Simulation summary

Within r2SCAN, CdK<sub>3</sub>B<sub>5</sub>O<sub>10</sub> in #14 is found to have a formation energy of -2.40 eV per atom.
Within HSE06, rhombohedral NiS is found to have a formation energy of -0.58 eV per atom. When NiS (R3m) is measured, the formation enthalpy is -84.9 kJ/mol (millerite, 298 K).